Relaxed structures from a DFT study of a Ge dangling bond (backed by two Ge and one O) near the interface of Al2O3 on Ge(001)

They can include metastable forms and reference structures, such as a clean host or a free molecule. Learned potentials proposed many of the starting structures, and made any amorphous part.

A reaction's end (Al52Ge96H6NO90, net moment 1 μB), relaxed in r2SCAN:
245
Lattice="11.3521 0 0 0 11.3521 0 0.9681 0.4424 29.8057" pbc="T T T"
O 6.363 0.382 0.1
O 8.492 8.816 0.066
Ge 2.106 2.05 0.534
Ge 4.387 4.283 0.473
Ge 7.547 1.537 0.802
Ge 10.514 4.82 0.837
Ge 7.44 7.514 0.82
Ge 0.966 6.484 0.934
Ge 9.86 9.749 0.885
Ge 5.106 10.71 0.868
Ge 3.225 0.387 2.018
Ge 0.29 2.998 1.962
Ge 5.964 3.017 1.963
Ge 3.049 5.738 1.999
Ge 8.779 5.882 2.129
Ge 0.192 8.49 2.119
Ge 5.9 8.79 2.181
Ge 8.814 0.105 2.259
Ge 1.723 10.098 3.324
Ge 7.308 4.451 3.444
Ge 4.436 7.242 3.421
Ge 10.306 1.569 3.485
Ge 1.738 4.3 3.51
Ge 4.631 1.643 3.551
Ge 10.147 7.244 3.662
Ge 7.4 10.051 3.659
Ge 8.775 2.986 4.829
Ge 3.05 8.661 4.844
Ge 0.355 0.13 4.865
Ge 0.289 5.756 4.902
Ge 5.91 5.862 4.866
Ge 5.966 0.16 4.965
Ge 3.154 2.971 4.966
Ge 8.789 8.657 5.067
Ge 1.734 1.53 6.345
Ge 7.402 1.586 6.335
Ge 4.543 4.435 6.332
Ge 10.196 4.369 6.294
Ge 1.674 7.229 6.306
Ge 4.503 10.059 6.284
Ge 10.259 10.114 6.344
Ge 7.327 7.218 6.367
Ge 8.817 0.161 7.741
Ge 0.265 2.961 7.711
Ge 5.954 2.993 7.728
Ge 3.103 5.823 7.725
Ge 8.792 5.788 7.721
Ge 0.269 8.639 7.734
Ge 5.917 8.67 7.731
Ge 3.136 11.46 7.746
Ge 1.687 4.389 9.136
Ge 7.393 4.378 9.139
Ge 4.515 7.243 9.132
Ge 1.696 10.053 9.126
Ge 7.37 10.08 9.136
Ge 4.552 1.548 9.152
Ge 10.227 1.564 9.159
Ge 10.193 7.218 9.157
Ge 3.068 2.924 10.542
Ge 5.971 5.827 10.49
Ge 3.088 8.641 10.533
Ge 11.662 11.49 10.528
Ge 5.994 0.161 10.579
Ge 8.793 2.962 10.564
Ge 11.633 5.806 10.572
Ge 8.763 8.642 10.557
Ge 4.543 4.388 11.832
Ge 4.498 10.076 11.898
Ge 10.214 10.106 11.901
Ge 1.673 1.516 12.035
Ge 7.427 1.559 12.039
Ge 10.238 4.342 11.973
Ge 7.331 7.213 11.977
Ge 1.686 7.267 11.994
Ge 5.921 3.041 13.315
Ge 3.162 5.771 13.266
Ge 8.81 5.774 13.328
Ge 5.852 8.663 13.319
Ge 11.611 8.761 13.364
Ge 3.128 11.425 13.408
Ge 8.937 11.501 13.43
Ge 11.537 2.859 13.473
Ge 1.791 4.304 14.645
Ge 7.339 10.08 14.614
Ge 4.649 1.484 14.726
Ge 10.184 7.29 14.682
Ge 7.442 4.318 14.774
Ge 4.464 7.198 14.761
Ge 1.636 10.145 14.924
Ge 10.126 1.608 15.152
Ge 11.749 5.866 15.833
Ge 6.448 0.494 15.983
Ge 6.253 6.048 15.983
Ge 8.555 8.56 16.014
Ge 3.107 2.783 16.088
Ge 2.769 8.352 16.149
Ge 7.957 2.461 16.335
Ge 0.573 0.43 16.559
O 7.464 7.224 16.672
O 1.478 7.056 16.82
H 11.028 5.179 17.005
O 1.778 1.894 17.081
O 6.377 3.146 17.355
O 9.117 9.485 17.359
H 5.928 11.515 17.369
O 3.575 9.123 17.461
O 3.579 3.546 17.633
O 5.766 5.845 17.712
O 8.722 2.346 18.022
O 11.713 10.996 18.081
O 6.481 9.146 18.177
Al 5.25 4.216 18.376
Al 6.604 7.34 18.527
Al 1.861 3.141 18.553
Al 1.002 6.761 18.577
Al 4.787 9.166 18.668
O 1.695 5.091 18.806
Al 7.062 2.427 18.937
O 11.431 3.064 18.951
Al 8.357 9.362 18.957
O 5.773 1.315 19.212
O 1.29 8.322 19.195
O 10.76 6.211 19.311
O 8.145 7.572 19.377
Al 11.711 9.774 19.369
Al 9.888 2.232 19.489
O 5.06 7.669 19.558
O 6.635 3.962 19.717
O 4.373 4.755 19.817
O 10.071 9.163 19.817
O 4.47 10.399 19.896
Al 11.221 4.584 20.005
O 7.718 10.67 19.988
O 2.499 3.004 20.212
Al 6.034 11.303 20.163
O 8.131 1.887 20.291
Al 2.718 4.925 20.323
Al 9.795 7.434 20.304
O 10.294 0.705 20.513
O 9.78 3.748 20.641
O 1.38 10.695 20.677
Al 5.634 4.413 21.114
O 2.976 6.572 21.081
Al 3.117 10.473 21.067
Al 8.584 0.326 21.272
O 1.069 4.968 21.273
Al 4.547 7.497 21.258
Al 8.406 3.132 21.543
Al 11.64 0.438 21.622
O 5.661 6.108 21.681
O 11.185 7.385 21.698
O 8.794 6.964 21.796
Al 2.743 2.381 21.851
Al 1.412 6.619 21.911
O 6.289 11.516 21.941
O 3.472 0.646 22.003
O 4.594 3.27 22.048
O 6.266 8.494 22.028
O 3.547 9.007 22
Al 7.088 6.956 22.243
O 0.985 1.885 22.307
O 7.271 4.205 22.316
O 8.823 1.681 22.512
O 8.551 10.34 22.578
Al 4.945 0.608 23.027
Al 10.059 7.094 23.029
Al 6.811 9.87 22.971
O 11.296 10.879 23.129
O 2.585 3.257 23.469
O 1.715 6.707 23.579
Al 4.303 3.457 23.79
Al 3.907 9.081 23.758
O 5.197 10.38 23.833
O 7.404 6.417 23.917
Al 9.769 10.235 23.9
Al 0.914 2.682 24.023
Al 7.119 4.575 24.072
Al 8.88 1.838 24.215
O 10.383 5.774 24.209
O 10.035 8.452 24.15
O 4.817 1.817 24.299
O 4.455 7.561 24.291
O 10.309 2.88 24.4
O 7.389 2.75 24.546
O 5.311 4.761 24.512
Al 1.069 10.898 24.535
O 2.617 10.009 24.636
Al 12.127 5.91 24.7
O 7.252 9.098 24.674
O 9.05 11.567 24.922
O 1.348 1.22 25.034
O 0.875 4.226 25.16
Al 7.66 7.451 25.323
Al 9.943 4.383 25.368
Al 4.897 6.347 25.399
O 8.167 4.704 25.65
O 11.256 10.054 25.579
Al 10.725 8.262 25.917
Al 5.172 1.486 26.034
Al 6.428 10.021 25.964
O 6.606 0.423 26.1
O 12.007 6.968 26.122
Al 7.317 3.232 26.304
O 6.341 6.892 26.42
O 9.045 7.635 26.384
Al 3.266 10.108 26.358
O 3.758 0.566 26.526
O 2.781 3.08 26.611
O 4.915 9.552 26.565
Al 8.429 11.692 26.643
Al 2.14 1.427 26.74
O 3.759 5.897 26.694
O 5.668 2.99 26.802
O 8.512 2.142 26.922
Al 0.912 3.809 26.931
O 10.455 4.028 27.027
O 2.715 8.496 27.044
O 7.907 9.984 27.19
O 1.708 10.976 27.244
Al 2.09 6.784 27.258
Al 11.278 10.566 27.424
O 11.953 2.145 27.483
O 9.99 11.734 27.534
Al 3.476 4.342 27.562
O 10.695 8.908 27.644
Al 10.147 2.262 27.768
O 1.773 5.054 27.827
Al 8.956 8.694 27.886
Al 6.327 6.889 28.22
H 5.099 10.882 28.405
H 6.715 10.523 28.461
Al 3.556 8.486 28.62
O 6.25 5.293 28.899
O 7.883 7.61 28.88
O 2.649 1.402 29.025
O 2.343 7.25 29.038
O 5.115 7.855 28.964
H 5.601 9.397 28.976
N 5.82 10.423 28.954
Al 2.103 11.111 29.022
H 11.017 5.055 29.214
O 3.993 3.845 29.288
O 11.744 10.823 29.306
O 9.641 2.589 29.442
O 3.233 9.943 29.485

A reaction's end (Al52Ge96H6NO90, net moment 1 μB), relaxed in r2SCAN:
245
Lattice="11.3521 0 0 0 11.3521 0 0.9681 0.4424 29.8057" pbc="T T T"
O 8.512 8.73 0.089
Ge 4.316 4.238 0.561
Ge 7.537 1.421 0.656
Ge 2.012 1.983 0.689
Ge 10.617 4.917 0.742
Ge 1.125 6.575 0.808
Ge 7.439 7.471 0.893
Ge 9.857 9.706 0.888
Ge 3.427 0.303 1.888
Ge 5.982 2.92 1.895
Ge 5.721 8.843 1.94
Ge 0.257 3.081 1.998
Ge 3.052 5.747 2.069
Ge 8.863 5.872 2.111
Ge 0.252 8.496 2.08
Ge 8.781 0.084 2.212
Ge 1.799 10.136 3.226
Ge 10.288 1.549 3.439
Ge 7.36 4.394 3.364
Ge 4.524 7.236 3.391
Ge 4.65 1.599 3.516
Ge 1.73 4.312 3.543
Ge 7.308 9.994 3.508
Ge 10.212 7.236 3.633
Ge 0.389 0.124 4.797
Ge 8.8 2.967 4.811
Ge 5.956 5.809 4.817
Ge 3.104 8.672 4.778
Ge 5.997 0.129 4.917
Ge 3.181 2.948 4.934
Ge 0.316 5.77 4.928
Ge 8.777 8.663 4.959
Ge 1.748 1.519 6.307
Ge 7.42 1.557 6.298
Ge 4.573 4.414 6.3
Ge 10.213 4.363 6.281
Ge 7.363 7.201 6.303
Ge 1.716 7.26 6.274
Ge 4.527 10.057 6.254
Ge 10.26 10.107 6.263
Ge 8.852 0.155 7.708
Ge 0.289 2.953 7.686
Ge 5.983 2.975 7.702
Ge 3.143 5.837 7.689
Ge 8.81 5.79 7.697
Ge 0.28 8.652 7.69
Ge 5.948 8.653 7.683
Ge 3.153 11.454 7.714
Ge 4.57 1.538 9.127
Ge 10.249 1.563 9.139
Ge 1.713 4.394 9.098
Ge 7.413 4.375 9.115
Ge 4.548 7.246 9.11
Ge 10.217 7.22 9.126
Ge 1.708 10.056 9.099
Ge 7.395 10.069 9.098
Ge 3.098 2.933 10.521
Ge 8.814 2.963 10.546
Ge 5.995 5.823 10.475
Ge 11.657 5.808 10.547
Ge 3.107 8.642 10.507
Ge 8.789 8.643 10.538
Ge 11.682 11.491 10.512
Ge 6.018 11.504 10.554
Ge 4.566 4.392 11.825
Ge 4.517 10.075 11.882
Ge 10.233 10.111 11.89
Ge 1.693 1.52 12.014
Ge 7.445 1.558 12.021
Ge 10.259 4.345 11.958
Ge 7.355 7.21 11.963
Ge 1.705 7.268 11.976
Ge 5.939 3.037 13.308
Ge 3.179 5.775 13.258
Ge 8.834 5.777 13.329
Ge 5.873 8.663 13.309
Ge 11.627 8.762 13.353
Ge 3.148 11.43 13.397
Ge 8.956 11.509 13.422
Ge 11.558 2.861 13.463
Ge 1.808 4.309 14.64
Ge 7.357 10.086 14.606
Ge 4.658 1.489 14.728
Ge 10.198 7.303 14.689
Ge 7.455 4.32 14.773
Ge 4.475 7.205 14.757
Ge 1.645 10.15 14.915
Ge 10.129 1.622 15.153
Ge 11.771 5.877 15.831
Ge 6.455 0.489 15.985
Ge 6.259 6.051 15.983
Ge 8.559 8.573 16.029
Ge 3.113 2.787 16.099
Ge 2.78 8.361 16.155
Ge 7.933 2.471 16.365
Ge 0.574 0.433 16.56
O 7.464 7.233 16.672
O 1.501 7.054 16.829
H 11.047 5.185 16.999
O 1.779 1.897 17.084
O 6.368 3.124 17.37
O 9.098 9.501 17.379
H 5.953 11.524 17.383
O 3.581 9.139 17.466
O 3.581 3.544 17.645
O 5.772 5.84 17.712
O 8.703 2.324 18.048
O 11.716 10.989 18.076
O 6.478 9.152 18.186
Al 5.247 4.216 18.393
Al 6.596 7.343 18.529
Al 1.852 3.132 18.568
Al 0.996 6.753 18.587
Al 4.786 9.184 18.684
O 1.682 5.078 18.816
Al 7.043 2.404 18.972
O 11.419 3.048 18.965
Al 8.331 9.371 18.98
O 5.76 1.286 19.246
O 1.269 8.32 19.196
O 10.752 6.203 19.324
O 8.133 7.572 19.382
Al 11.697 9.775 19.378
Al 9.872 2.215 19.51
O 5.053 7.673 19.556
O 6.609 3.949 19.718
O 4.363 4.756 19.831
O 10.056 9.165 19.829
O 4.454 10.393 19.931
Al 11.209 4.572 20.019
O 7.685 10.653 20.048
O 2.497 2.995 20.226
Al 6.005 11.304 20.25
O 8.107 1.874 20.334
Al 2.707 4.91 20.337
Al 9.783 7.433 20.31
O 10.27 0.682 20.514
O 9.773 3.728 20.66
O 1.365 10.696 20.687
Al 5.625 4.405 21.134
O 2.956 6.563 21.074
Al 3.099 10.472 21.097
Al 4.526 7.485 21.245
O 1.055 4.959 21.288
Al 8.569 11.65 21.32
Al 11.618 0.442 21.625
Al 8.415 3.108 21.587
O 5.651 6.113 21.683
O 11.17 7.385 21.711
O 8.776 6.967 21.798
Al 2.747 2.373 21.873
Al 1.397 6.616 21.916
O 3.505 8.97 21.991
O 6.229 11.498 22.032
O 3.448 0.634 22.054
O 4.586 3.263 22.075
O 6.227 8.503 22.088
O 0.962 1.898 22.294
O 7.273 4.213 22.305
Al 7.071 6.976 22.252
O 8.851 1.653 22.543
O 8.486 10.323 22.648
Al 10.036 7.097 23.036
Al 4.893 0.591 23.145
Al 6.738 9.869 23.081
O 11.238 10.866 23.112
O 2.588 3.225 23.501
O 1.722 6.719 23.581
Al 3.829 9.035 23.744
Al 4.32 3.408 23.838
O 7.393 6.44 23.926
Al 9.73 10.23 23.942
O 5.088 10.335 23.899
Al 0.884 2.701 24.004
Al 7.119 4.589 24.057
O 10.394 5.781 24.209
O 9.969 8.437 24.175
Al 8.89 1.822 24.252
O 4.854 1.813 24.399
O 10.306 2.903 24.401
O 4.42 7.583 24.401
O 7.417 2.774 24.515
O 5.313 4.771 24.488
Al 1.006 10.885 24.506
O 2.538 9.984 24.593
Al 12.139 5.921 24.71
O 7.141 9.103 24.805
O 1.266 1.214 24.982
O 9.046 11.56 24.976
O 0.894 4.237 25.174
Al 7.654 7.463 25.343
Al 9.939 4.406 25.368
Al 4.896 6.303 25.413
O 8.165 4.729 25.642
O 11.211 10.041 25.571
Al 10.701 8.239 25.936
O 12.009 6.965 26.137
O 6.604 11.714 26.086
Al 6.388 9.972 26.204
O 3.628 0.565 26.336
Al 5.172 1.438 26.268
Al 7.323 3.244 26.254
Al 3.184 10.164 26.303
O 9.028 7.618 26.421
O 6.339 6.873 26.454
Al 2.056 1.437 26.631
O 2.768 3.075 26.712
O 5.676 3.096 26.746
O 3.773 5.885 26.725
Al 8.38 11.659 26.709
O 8.493 2.14 26.902
O 2.678 8.53 26.94
O 4.835 9.601 26.919
Al 0.902 3.846 26.955
O 10.442 4.065 27.03
O 1.655 11 27.225
Al 2.142 6.824 27.258
O 7.866 9.932 27.314
O 11.912 2.157 27.413
Al 11.242 10.555 27.425
Al 3.457 4.353 27.649
O 10.691 8.89 27.649
O 9.965 11.727 27.563
Al 10.129 2.268 27.738
O 1.766 5.103 27.865
Al 8.965 8.661 27.959
Al 6.474 6.777 28.222
Al 3.826 8.685 28.328
N 5.239 1.123 28.422
H 4.252 1.286 28.603
H 5.725 1.989 28.643
O 6.044 5.266 28.903
O 7.986 7.445 28.923
O 2.719 7.299 28.965
O 5.356 7.962 28.995
Al 2.085 11.081 28.998
O 2.444 1.405 29.175
H 11.008 5.038 29.184
O 3.367 10.023 29.344
O 11.747 10.727 29.294
O 9.668 2.618 29.417
O 3.894 3.782 29.431
H 5.83 8.728 29.38
O 7.54 0.626 29.63
Ge 5.872 11.261 29.763

A reaction's end (Al52Ge96H6NO90, net moment 1 μB), relaxed in r2SCAN:
245
Lattice="11.3521 0 0 0 11.3521 0 0.9681 0.4424 29.8057" pbc="T T T"
O 6.374 0.11 0.064
O 8.504 8.758 0.105
Ge 4.393 4.216 0.494
Ge 4.993 10.385 0.593
Ge 7.493 1.363 0.734
Ge 2.038 1.976 0.654
Ge 10.628 4.87 0.756
Ge 1.097 6.551 0.803
Ge 7.478 7.424 0.828
Ge 9.876 9.694 0.886
Ge 5.976 2.908 1.924
Ge 3.344 0.289 1.987
Ge 0.305 3.067 2.018
Ge 3.084 5.732 1.972
Ge 8.865 5.838 2.103
Ge 0.244 8.464 2.09
Ge 5.892 8.69 2.135
Ge 8.818 0.053 2.238
Ge 1.746 10.105 3.275
Ge 10.305 1.548 3.45
Ge 7.353 4.386 3.375
Ge 4.466 7.189 3.417
Ge 4.651 1.594 3.545
Ge 1.78 4.334 3.526
Ge 10.197 7.219 3.638
Ge 7.383 10.001 3.605
Ge 0.373 0.12 4.835
Ge 8.807 2.97 4.816
Ge 5.953 5.803 4.83
Ge 3.089 8.666 4.806
Ge 5.999 0.127 4.948
Ge 3.181 2.952 4.949
Ge 0.325 5.76 4.915
Ge 8.809 8.633 5.022
Ge 1.751 1.517 6.321
Ge 7.431 1.559 6.313
Ge 4.578 4.408 6.317
Ge 10.226 4.357 6.284
Ge 1.708 7.244 6.29
Ge 7.358 7.186 6.33
Ge 4.531 10.044 6.271
Ge 10.272 10.097 6.309
Ge 8.851 0.15 7.728
Ge 0.291 2.947 7.698
Ge 5.992 2.974 7.716
Ge 3.144 5.829 7.703
Ge 8.818 5.776 7.706
Ge 0.293 8.643 7.72
Ge 5.948 8.644 7.703
Ge 3.158 11.449 7.724
Ge 4.575 1.535 9.134
Ge 1.714 4.389 9.11
Ge 7.422 4.37 9.13
Ge 4.547 7.239 9.125
Ge 10.216 7.212 9.138
Ge 1.719 10.053 9.117
Ge 7.393 10.065 9.113
Ge 10.252 1.559 9.152
Ge 3.101 2.929 10.527
Ge 5.999 5.819 10.484
Ge 3.112 8.638 10.522
Ge 8.79 8.639 10.547
Ge 11.685 11.487 10.521
Ge 8.818 2.958 10.559
Ge 11.659 5.804 10.557
Ge 6.019 11.503 10.564
Ge 4.568 4.388 11.83
Ge 4.521 10.074 11.892
Ge 10.234 10.107 11.895
Ge 1.696 1.517 12.02
Ge 7.446 1.555 12.031
Ge 10.262 4.342 11.966
Ge 7.356 7.209 11.971
Ge 1.706 7.265 11.984
Ge 5.938 3.035 13.314
Ge 3.182 5.774 13.261
Ge 8.838 5.778 13.334
Ge 5.876 8.664 13.317
Ge 11.627 8.76 13.357
Ge 3.149 11.427 13.403
Ge 8.959 11.507 13.426
Ge 11.561 2.86 13.466
Ge 1.809 4.309 14.64
Ge 7.362 10.086 14.611
Ge 4.659 1.486 14.733
Ge 10.201 7.303 14.695
Ge 7.452 4.327 14.772
Ge 4.474 7.208 14.76
Ge 1.64 10.152 14.917
Ge 10.129 1.627 15.151
Ge 11.773 5.875 15.834
Ge 6.458 0.49 15.986
Ge 6.262 6.058 15.982
Ge 8.563 8.574 16.033
Ge 3.112 2.787 16.095
Ge 2.775 8.364 16.154
Ge 7.928 2.479 16.357
Ge 0.568 0.44 16.556
O 7.469 7.235 16.67
O 1.502 7.055 16.826
H 11.047 5.181 16.999
O 1.773 1.902 17.077
O 6.36 3.135 17.356
O 9.1 9.506 17.381
H 5.963 11.538 17.389
O 3.579 9.155 17.453
O 3.574 3.552 17.635
O 5.771 5.849 17.708
O 8.696 2.334 18.035
O 11.7 11 18.071
O 6.473 9.156 18.178
Al 5.238 4.225 18.383
Al 6.588 7.351 18.533
Al 1.84 3.141 18.559
Al 0.994 6.762 18.589
Al 4.781 9.194 18.675
O 1.674 5.085 18.808
Al 7.034 2.412 18.958
O 11.408 3.056 18.954
Al 8.33 9.376 18.983
O 5.754 1.289 19.22
O 1.266 8.335 19.18
O 10.749 6.214 19.319
O 8.127 7.58 19.383
Al 11.689 9.784 19.373
Al 9.862 2.224 19.503
O 5.039 7.684 19.546
O 6.599 3.954 19.711
O 4.356 4.776 19.811
O 10.052 9.17 19.831
O 4.446 10.406 19.917
Al 11.201 4.579 20.011
O 7.678 10.663 20.038
O 2.488 3.001 20.21
Al 5.998 11.313 20.235
O 8.097 1.884 20.316
Al 2.702 4.914 20.329
Al 9.781 7.439 20.316
O 10.255 0.693 20.51
O 9.758 3.743 20.643
O 1.354 10.708 20.674
Al 5.614 4.427 21.121
O 2.945 6.565 21.072
Al 3.088 10.485 21.081
Al 4.514 7.496 21.237
O 1.049 4.955 21.28
Al 8.552 11.666 21.315
Al 11.606 0.449 21.618
Al 8.392 3.128 21.563
O 5.651 6.133 21.663
O 11.168 7.377 21.715
O 8.774 6.976 21.798
Al 2.72 2.388 21.864
Al 1.392 6.602 21.927
O 3.431 0.65 22.035
O 4.545 3.304 22.046
O 3.494 8.981 21.971
O 6.221 11.521 22.012
O 6.226 8.523 22.072
Al 7.065 6.995 22.248
O 0.941 1.91 22.283
O 7.252 4.221 22.299
O 8.822 1.68 22.528
O 8.475 10.343 22.642
Al 10.03 7.102 23.044
Al 4.879 0.606 23.119
Al 6.727 9.883 23.075
O 11.231 10.865 23.098
O 2.561 3.241 23.492
O 1.726 6.695 23.589
Al 3.816 9.044 23.725
Al 4.295 3.456 23.805
O 7.392 6.456 23.919
Al 9.723 10.244 23.934
O 5.069 10.353 23.873
Al 0.859 2.71 24.003
Al 7.11 4.606 24.055
Al 8.863 1.855 24.232
O 10.391 5.796 24.228
O 9.977 8.454 24.164
O 4.841 1.857 24.343
O 10.282 2.923 24.397
O 5.302 4.806 24.447
O 4.434 7.6 24.368
O 7.395 2.798 24.535
Al 0.998 10.874 24.494
O 2.516 9.955 24.585
Al 12.136 5.926 24.733
O 7.13 9.122 24.793
O 1.221 1.21 24.965
O 9.044 11.596 24.951
O 0.869 4.236 25.192
Al 7.628 7.473 25.347
Al 9.934 4.415 25.389
Al 4.9 6.332 25.403
O 8.16 4.748 25.648
O 11.196 10.055 25.568
Al 10.7 8.251 25.936
O 6.583 0.406 26.029
O 3.591 0.549 26.228
Al 5.114 1.495 26.177
O 12.015 6.977 26.156
Al 6.385 10.009 26.186
Al 7.277 3.291 26.279
Al 3.199 10.131 26.3
O 9.018 7.646 26.398
O 6.327 6.89 26.453
Al 2.034 1.405 26.598
O 2.758 3.03 26.664
O 5.584 3.192 26.693
O 3.777 5.854 26.685
Al 8.364 11.692 26.659
O 2.789 8.485 26.924
O 8.421 2.16 26.953
Al 0.917 3.825 26.972
O 4.863 9.694 26.963
O 10.437 4.045 27.054
O 1.655 10.975 27.224
Al 2.171 6.807 27.268
O 7.865 9.987 27.285
O 11.904 2.137 27.43
Al 11.225 10.575 27.418
O 9.942 11.747 27.534
Al 3.549 4.284 27.552
Al 10.101 2.265 27.75
O 10.665 8.916 27.65
O 1.827 5.056 27.865
Al 8.93 8.689 27.918
N 5.187 1.098 28.152
H 5.084 11.437 28.217
Al 6.378 6.83 28.263
Al 3.898 8.665 28.39
H 6.044 1.382 28.611
H 4.385 1.504 28.611
O 6.22 5.202 28.89
O 7.981 7.476 28.899
O 2.531 7.378 28.966
O 5.24 7.818 29.042
Al 2.087 11.072 28.991
O 2.479 1.397 29.153
H 11.021 4.978 29.199
O 11.732 10.768 29.298
O 9.587 2.529 29.438
O 3.976 3.72 29.391
O 3.348 10.016 29.374
